Calculated properties

Formula, Space group, Case, Theory, Remark, Result
a-In–Ga–Zn–O with cation ratio In:Ga:Zn = 5:1:6, -, "O atom (bonded to 2 In and 2 Zn at 1.99 to 2.36 Å), pristine structure from quench run 4", r2SCAN with semicore states, such values missed their lab check; a learned potential made the glass, quadrupole coupling C_Q of ¹⁷O 3.19 MHz
"InGaZnO₄ (amorphous, low density, 5.24 g/cm³)", -, nearest metal to an H on metal at interstitial H (charge -1), r2SCAN ΔSCF, "not checked against measurements; a learned potential made the glass; without the cell's charged background, about 0.2 eV higher per unit of positive charge; most sites probably have a lower form", "core-level Ga 2p binding-energy shift (relative to its element's mean in the defect-free film, mean over 10 sites where that is Ga) -0.16 eV; core-level Ga 2p binding-energy shift (relative to its element's mean in the defect-free film, lowest of 10 sites where that is Ga) -0.61 eV; core-level Ga 2p binding-energy shift (relative to its element's mean in the defect-free film, highest of 10 sites where that is Ga) 0.16 eV; core-level Ga 2p binding-energy shift (relative to its element's mean in the defect-free film, mean over the 5 sites where it's bonded to 3 O and 1 H) -0.11 eV; core-level Ga 2p binding-energy shift (relative to its element's mean in the defect-free film, mean over the 5 sites where it's bonded to 4 O and 1 H) -0.20 eV"
gas-phase reaction YCp3(AsH3) → YCp3 + AsH3, -, -, a collision-limit estimate on CCSD(T)//PBE0-D3(BJ), not checked against measurements, log10 of an upper bound on the high-pressure rate constant in s⁻¹ (200 °C) 12.9
monoclinic HfO2, P21/c, "F on O's site next to N on O's site, charge 0, on the O site with 3 Hf at 2.04 to 2.14 Å and the O site with 4 Hf at 2.14 to 2.25 Å, atom: N with 4 Hf at 2.11 to 2.19 Å, 1 F at 2.54 Å and 3 O at 2.63 to 2.72 Å, part of the defect", HSE06 ΔSCF on r2SCAN geometries, such values missed their lab check, core-level N 1s binding-energy shift (relative to N on O's site at charge -1) 0.38 eV
the reaction Mo(N(CH3)2)* + O* → Mo(CH3NCH2)* + OH* on Mo(110), -, -, harmonic transition-state theory on optB88-vdW//rev-vdW-DF2, the same calculation in rev-vdW-DF2 missed its lab check on barriers, "log10 of the forward rate constant in s⁻¹ (200 °C, per site at unit coverages) -3.1; log10 of the forward rate constant in s⁻¹ (300 °C, per site at unit coverages) -0.4; log10 of the forward rate constant in s⁻¹ (400 °C, per site at unit coverages) 1.5; log10 of the backward rate constant in s⁻¹ (300 °C, per site at unit coverages) 3.8"
W(110) (clean surface), -, "reaction HfCp(NMe2)3 → Hf(C5H5)(NMe2)2* + NMe2* (HfCp(NMe2)3 = (cyclopentadienyl)tris(dimethylamido)hafnium) at a full inhibitor layer of butylamine (bound by BuNH2 → C4H10N* + ½ H2; 6.1 per nm²), less one molecule per cell,, surface cell area 1.48 nm², p = 10 Pa", transition-state theory on optB88-vdW//r2SCAN+rVV10, "not checked against measurements; from a constrained structure, not a true saddle; with estimated vibrations", log10 of the rate constant of the reaction from the adsorbed state in s⁻¹ (250 °C) -63.7
"Ir/Rh(100), single adatom at a close-packed step", -, -, r2SCAN+rVV10, this method missed its lab check on barriers; the program warned about an electronic state; the slab's magnetism may be an artefact, "hopping barrier on the upper terrace 1.238 eV; hopping barrier along the step's foot 0.918 eV; barrier for descending the step by a hop, from its upper edge 1.543 eV; Ehrlich-Schwoebel barrier by a hop (descent saddle less terrace saddle) 0.463 eV; barrier for descending the step by exchange, from its upper edge 0.876 eV; Ehrlich-Schwoebel barrier by exchange (descent saddle less terrace saddle) -0.204 eV"
interstitial Co in amorphous SiOCN containing 11% H, -, "for q = 0, averaged over cells with only the lowest-energy site of each counted", HSE06 on r2SCAN geometries, not checked against measurements; the glass is a bond-switching model, solution energy (against a free Co atom) -1.69 eV
ring-closed C(CH(CH₃)₂)CH₂CH₂CH(CH₃)CH₂CH₂ adsorbed on ruthenium (10-15), -, -, optB88-vdW//rev-vdW-DF2, the same calculation in rev-vdW-DF2 missed its lab check, formation energy (against CH4(g) and H2(g)) 5.35 eV
polar orthorhombic (Pca21) Hf0.5Zr0.5O2 with Sc on 6.25% of the cation sites and compensating vacancies on 1.56% of the O sites, -, "(111) film at +3% biaxial strain, one quasi-random Hf15Zr15Sc2O63 cell", r2SCAN+rVV10, -, mean Born effective charge of Sc 3.92 e; mean Born effective charge of Hf 5.21 e; mean Born effective charge of Zr 5.30 e; mean Born effective charge of O -2.63 e
the gas-phase reaction IrCl2 → IrCl + Cl, -, -, r2SCAN-D4//PBE0-D3(BJ), not checked against measurements; spin-orbit coupling is treated only roughly, bond dissociation enthalpy at 298 K 415.8 kJ/mol
polar Pca2₁ ZrO₂ containing Be on 6.25% of cation sites together with compensating O-site vacancies on 3.12% of O sites, -, "fully relaxed Zr₃₀Be₂O₆₂ supercell, one special quasi-random structure", DFT-LDA, not checked against measurements, Hill bulk modulus 202 GPa; Hill shear modulus 93 GPa
the reaction SiHOC(CH3)(CHC(CH3)(O))* → acac* + SiH* on Ni/Si-terminated NiSi(010) (axes b < a < c), -, acac: acetylacetonate, RPBE//rev-vdW-DF2, -, activation barrier from the adsorbed reactant 0.07 eV
TiSi2, Fddd, "Hf on Si's site, rich limits set by the pure elements or spontaneous vacancies, ignoring other compounds", PBEsol on r2SCAN geometries, not checked against measurements, "solution energy (Ti-rich, Hf from bulk Hf) 0.57 eV; solution energy (Si-rich, Hf from bulk Hf) 1.57 eV"
CHNC(ads) → CNC(ads) + H(ads) on the Co(0001) surface, -, -, rev-vdW-DF2, this method missed its lab check, activation barrier from the adsorbed reactant 0.63 eV
"a 2-atom Mo cluster on Si(110), with one H on each top Si atom", -, "lowest form found, including any reaction with the surface", HSE06+D3(BJ)//r2SCAN+rVV10, "the same calculation in r2SCAN+rVV10 missed its lab check; it reacts with the surface, and a lower structure may well be missing", binding energy per atom against isolated adatoms (positive if bound) 0.33 eV; binding energy per atom against free atoms (positive if bound) 3.30 eV
Cu atom inserted into amorphous La₂Si₂O₇, -, "for q = 0, averaged over cells with only the lowest-energy site of each counted", HSE06 on r2SCAN geometries, not checked against measurements; a learned potential made the glass; charge or spin leaves the guest in some cells, solution energy (against a free Cu atom) -0.65 eV
4H-SiC, P63mc, "Bi on C's site, 4H polytype, hexagonal (h) C site, charge +1, no free-carrier scattering, 1e20 defects/cm³", PBEsol (partly with r2SCAN force constants) + T-matrix and Boltzmann transport, "the same calculation in r2SCAN missed its lab check on dopants that give free carriers; the defect's scattering is probably a little low; from a small supercell, whose images affect the defect strongly", mean phonon-defect scattering rate from the force-constant change alone (2 THz) 0.14 ns⁻¹; mean phonon-defect scattering rate from the force-constant change alone (3 THz) 0.73 ns⁻¹; mean phonon-defect scattering rate from the force-constant change alone (4 THz) 2.7 ns⁻¹; mean phonon-defect scattering rate from the force-constant change alone (6 THz) 40 ns⁻¹; mean phonon-defect scattering rate from the force-constant change alone (8 THz) 170 ns⁻¹; mean phonon-defect scattering rate from the force-constant change alone (12 THz) 92 ns⁻¹
β-Si₃N₄, -, "Taᵢ, charge +1, spin 1, about S6 symmetry, nucleus: Si with 4 N at 1.72 to 1.76 Å, 3.48 Å from the atom with the most spin, mean of 6 alike", HSE, the isotropic part lacks core polarization, isotropic ²⁹Si hyperfine coupling a -6.92 MHz; axial ²⁹Si hyperfine coupling b (A∥ = a + 2b) -0.42 MHz
zinc-blende InP, -, "Sb_In, 1E20 defects/cc, defect charge +2, free-carrier scattering off", HSE06 (partly with r2SCAN force constants) + T-matrix and Boltzmann transport, the same calculation in r2SCAN missed its lab check on dopants that give free carriers; the defect's scattering is probably a little low, lattice thermal conductivity at 300 K (with only the defect's force-constant change) 44.3 W/(m K)
gas-phase dissociative ionization e⁻ + AlH2(NHtBu) → AlH2 + NHtBu⁺ (rearranged) + 2 e⁻, -, -, r2SCAN-D4//ωB97X-D3(BJ), not checked against measurements, thermochemical threshold energy at 0 K 9.13 eV
Li + Ga system (two neutral atoms in free space), -, "lowest-energy electronic solution found, classical scattering integral over the repulsive part of the pair potential, energy as E_CM", scalar-relativistic PBE0, not checked against measurements, momentum-transfer cross section (at 100 eV) 1.63 Å²; momentum-transfer cross section (at 300 eV) 0.823 Å²; momentum-transfer cross section (at 1000 eV) 0.324 Å²; momentum-transfer cross section (at 3000 eV) 0.124 Å²
normal spinel MgAl₂O₄, -, Fe_Al, HSE, -, "distance from the Fe atom to its nearest neighbour, O (charge -1) 2.07 Å; displacement of the Fe atom from the lattice site (charge -1) 0.00 Å"
ZrSi, "Cmcm, orthorhombic", off-center Si_Zr, RPBE + dilute-defect thermodynamics, not checked against measurements, effective formation energy at low temperature (stoichiometric crystal) 2.83 eV